Ca4Au4AsP3 [Imm2] by r2SCAN (remark: doubtful) → energy of mixing ΔE_mix (reference states: CaAuAs and CaAuP, both in space group P63mc) 1.891 meV atom⁻¹